Simulation summary

Q: What does r2SCAN+rVV10 give for Pmc21 ScAlN2(110) [wurtzite (10-10)] on P3121 AlAsO4(01-12)?
A: The minimum distance across the interface d_min is 1.75 Å and the interface dipole is -0.520 eV.